- clean (0001) surface of ruthenium, surface Ru atom (bonded to H and 9 Ru, and to C of the adsorbate; level with the adsorbate-free surface's top heavy atom; one of 4 alike) beside the adsorbed product of the step ZnEt* → Zn* + Et* (earlier: ZnEt2 dissociates at its bond to Et), adsorbed at a surface density of 0.99 × 10¹⁴ per cm²: RPBE ΔSCF on r2SCAN+rVV10 geometries (remark: its lab check passed, but had no case like this; the product may have lower forms) Ru 3d5/2 core-level binding energy (CLBE, Fermi-level reference, aligned to one measured peak) 279.80 eV, Ru 3d5/2 binding energy shift relative to the substrate peak -0.20 eV